At the PBE+D3 level, cubic LaAlO3 [Pm-3m] (+1.5% uniaxial strain along [110]) shows a calculated band gap of 3.3 eV. As measured, unstrained LaAlO3 (perovskite) has a band gap of 5.6 eV (d-state bandgap). At the GW (G0W0@PBE) level, TiO2 [P42/nmc] (on the lattice of HfO2) shows a calculated band gap of 3.0 eV. As measured, unstrained TiO2 (anatase, I41/amd) has a band gap of 3.2 eV (bulk value).